{"formula": "SiO2/4H-SiC(11-20) interface", "case": "added C atom (bonded to 2 O at 1.20 to 1.37 Å and 1 Si at 1.91 Å; 3.9 Å into the amorphous SiO2 from the interface) at interstitial C (charge +2; 3.9 Å into the amorphous SiO2 from the interface) in a stack", "xc": "HSE06", "remark": "one small model of the interface; includes a wider rearrangement of the stack; not converged with the cell's size", "C IAO charge (ground state) [e]": 0.26}